DFT results

Q: What does rev-vdW-DF2 on r²SCAN+rVV10 geometries give for the reaction P=O + HCl → P(Cl)-OH of one molecule with one P=O bond in borophosphosilicate glass with three B and two P to 14 Si (modelled as Si28B6P4O75) (at one 1.45 Å bond picked for a low transition state, with the attacked P bonded to 4 O, and the double bond's O to 1 P) (remark: barely checked against measurements; the glass is a bond-switching model; probably about 0.2 eV too low, to judge by coupled cluster on molecules; the highest of 2 saddles)?
A: The saddle-point energy (isolated molecule + pristine glass taken as zero) is 0.58 eV and the activation energy E_a from the lowest-energy pre-reaction state at the bond is 1.02 eV.

Task: estimate the PBE0-D3(BJ) on r²SCAN+rVV10 geometries result for the reaction Sn-O + H2 → Sn-H + H-O of one molecule with one Sn-O bond in ZnSnO3 (amorphous) (lowest found in a search over such bonds) (remark: barely checked against measurements; a learned potential made the glass; probably about 0.2 eV too low, to judge by coupled cluster on molecules; the search is unsure in glasses with a metal; reducing the cations instead may be far more favourable; the molecule may have easier ways to react; the attacked bond doesn't fully break; the energy may include a settling of the glass; a higher saddle may lie on the way).
Answer: saddle-point energy (isolated molecule + pristine glass taken as zero) 1.24 eV

Q: What does r²SCAN on r²SCAN+rVV10 geometries give for the reaction Y-O + NH3 → Y-NH2 + H-O of one molecule with one Y-O bond in amorphous Y2Si2O7 (at one 2.37 Å bond picked as typical, with the attacked Y bonded to 7 O, and the leaving O to 1 Si and 2 Y at angles of 87° and 129° to the bond) (remark: barely checked against measurements; a learned potential made the glass; other bonds change too; probably about 0.2 eV too low, to judge by coupled cluster on molecules; the search is unsure in glasses with a metal; the attacked bond doesn't fully break)?
A: The saddle-point energy (isolated molecule + pristine glass taken as zero) is 2.77 eV and the activation energy E_a from the lowest-energy pre-reaction state at the bond is 0.71 eV.

Task: estimate the r²SCAN+rVV10 result for the reaction Si-C + CH3OH → Si-OCH3 + H-C of one molecule with one Si-C bond in H-free amorphous silicon oxycarbide with 9 at.% C (Si42C10O64 model) (at one 1.94 Å bond picked for a low transition state, with the attacked Si bonded to 3 O and 1 C, and the leaving C to 4 Si at angles of 106°, 110° and 114° to the bond) (remark: barely checked against measurements; the glass is a bond-switching model; probably about 0.2 eV too low, to judge by coupled cluster on molecules).
Answer: saddle-point energy (isolated molecule + pristine glass taken as zero) 0.25 eV and activation energy E_a from the lowest-energy pre-reaction state at the bond 0.99 eV

Task: estimate the rev-vdW-DF2 on r²SCAN+rVV10 geometries result for the reaction Si-N + H2 → Si-H + H-N of one molecule with one Si-N bond in amorphous Hf2Si2O5N2 (lowest found in a search over such bonds) (remark: barely checked against measurements; a learned potential made the glass; probably about 0.2 eV too low, to judge by coupled cluster on molecules; the search is unsure in glasses with a metal; the attacked bond doesn't fully break; a higher saddle may lie on the way).
Answer: saddle-point energy (isolated molecule + pristine glass taken as zero) 1.40 eV

Q: What does HSE06-D3(BJ)//r²SCAN+rVV10 give for the etch step (*Si)(*SiH)2SiI + I(g) → (*SiH)2SiI2 + *Si• (I• breaking the Si-Si back bond) on Si(110), with one H on each top Si atom (1.25 nm² cell) (remark: this method missed its lab check on barriers; semilocal DFT tends to lower or remove radicals' barriers; without the halogen atom's spin-orbit coupling)?
A: The apparent activation barrier relative to the separated reactants is 0.19 eV.

Task: estimate the HSE06-D3(BJ)//r²SCAN+rVV10 result for the reaction O-Co(C5H5)* + H2 → O-CoH* + CpH (co-reactant's ligand exchange; following O-H* + CoCp2 → O-Co(C5H5)* + CpH; the grafted Co is bonded to one O and one OH of the surface) on α-cristobalite SiO2(101) with 4.9 single silanols per nm² (1.63 nm² cell) (remark: r2SCAN+rVV10 missed its lab check on barriers; a spin crossing wasn't calculated; its electronic state is in doubt; the reference surface isn't in its lowest form).
Answer: relative energy of the transition state (zero = separated reactants) 0.74 eV

Task: estimate the rev-vdW-DF2//r²SCAN+rVV10 result for the reaction O-InMe2* + OH → O-InMe(OH)* + Me (ligand's substitution by a radical; following O-H* + InMe3 → O-InMe2* + CH4; the grafted In is bonded to one O and one OH of the surface) on hydroxylated bixbyite In2O3(111), OH_br density = 3.4 nm⁻² (br = bridging) (1.78 nm² cell) (remark: not checked against measurements; a barrierless path may exist; a lower path may exist).
Answer: relative energy of the transition state (zero = separated reactants) -1.42 eV and energy barrier of the reverse surface reaction, from adsorbed products 0.13 eV

Q: What does rev-vdW-DF2 on r²SCAN+rVV10 geometries give for the reaction C=C + NH3 → C(NH2)-CH of one molecule with one C=C bond in a-C:H (36 at.% H, C96H54) (at one 1.32 Å bond picked as typical, with the attacked C bonded to 3 C, and the double bond's other C to 3 C at angles of 116° and 126° to the bond) (remark: barely checked against measurements; the glass is a bond-switching model; probably about 0.2 eV too low, to judge by coupled cluster on molecules)?
A: The saddle-point energy (isolated molecule + pristine glass taken as zero) is 2.95 eV and the activation energy E_a from the lowest-energy pre-reaction state at the bond is 3.34 eV.

Q: What does r²SCAN on r²SCAN+rVV10 geometries give for the reaction Sn-O + H2O → Sn-OH + H-O of one molecule with one Sn-O bond in SnO2 (amorphous) (at one 2.22 Å bond picked as typical, with the attacked Sn bonded to 7 O, and the leaving O to 3 Sn at angles of 113° and 139° to the bond) (remark: barely checked against measurements; a learned potential made the glass; probably about 0.2 eV too low, to judge by coupled cluster on molecules; the search is unsure in glasses with a metal; the attacked bond doesn't fully break)?
A: The saddle-point energy (isolated molecule + pristine glass taken as zero) is 2.25 eV.

Q: What does r²SCAN+rVV10 give for the reaction Se-Se + H2 → Se-H + H-Se of one molecule with one Se-Se bond in As2Se3 (amorphous) (at one 2.37 Å bond picked for a low transition state, with the attacked Se bonded to 1 Se and 1 As, and the leaving Se to 1 Se and 1 As at an angle of 86° to the bond) (remark: barely checked against measurements; a learned potential made the glass; other bonds change too; probably about 0.2 eV too low, to judge by coupled cluster on molecules)?
A: The saddle-point energy (isolated molecule + pristine glass taken as zero) is 1.32 eV and the activation energy E_a from the lowest-energy pre-reaction state at the bond is 1.27 eV.

Q: What does PBE0-D3(BJ) on r²SCAN+rVV10 geometries give for the reaction Ge-Se + HF → Ge-F + H-Se of one molecule with one Ge-Se bond in GeSe2 (amorphous) (at one 2.4 Å bond picked for a low product, with the attacked Ge bonded to 4 Se, and the leaving Se to 2 Ge at an angle of 79° to the bond) (remark: barely checked against measurements; a learned potential made the glass; probably about 0.2 eV too low, to judge by coupled cluster on molecules; the highest of 2 saddles)?
A: The saddle-point energy (isolated molecule + pristine glass taken as zero) is 1.04 eV and the activation energy E_a from the lowest-energy pre-reaction state at the bond is 1.35 eV.

Q: What does rev-vdW-DF2 on r²SCAN+rVV10 geometries give for the reaction Na-O + H2 → Na-H + H-O of one molecule with one Na-O bond in Na2Si2O5 (amorphous) (mean over 2 typical bonds) (remark: barely checked against measurements; a learned potential made the glass; probably about 0.2 eV too low, to judge by coupled cluster on molecules; the search is unsure in glasses with a metal; many such bonds gave no path; at some sites the attacked bond doesn't fully break; at some sites it includes a lasting rearrangement of the glass)?
A: The saddle-point energy (isolated molecule + pristine glass taken as zero) is 1.83 eV.

Task: estimate the r²SCAN on r²SCAN+rVV10 geometries result for the reaction La-O + H2 → La-H + H-O of one molecule with one La-O bond in amorphous La2O3 (at one 2.31 Å bond picked as typical, with the attacked La bonded to 5 O, and the leaving O to 4 La at angles of 98°, 103° and 124° to the bond) (remark: barely checked against measurements; a learned potential made the glass; other bonds change too; probably about 0.2 eV too low, to judge by coupled cluster on molecules; the search is unsure in glasses with a metal; the attacked bond doesn't fully break).
Answer: saddle-point energy (isolated molecule + pristine glass taken as zero) 0.90 eV and activation energy E_a from the lowest-energy pre-reaction state at the bond 0.20 eV

Task: estimate the PBE0-D3(BJ) on r²SCAN+rVV10 geometries result for the reaction Hf-O + H2 → Hf-H + H-O of one molecule with one Hf-O bond in HfAl2O5 (amorphous) (at one 2.11 Å bond picked as typical, with the attacked Hf bonded to 7 O, and the leaving O to 2 Al and 1 Hf at angles of 100° and 101° to the bond) (remark: barely checked against measurements; a learned potential made the glass; other bonds change too; probably about 0.2 eV too low, to judge by coupled cluster on molecules; the search is unsure in glasses with a metal; the attacked bond doesn't fully break).
Answer: saddle-point energy (isolated molecule + pristine glass taken as zero) 2.45 eV and activation energy E_a from the lowest-energy pre-reaction state at the bond 1.58 eV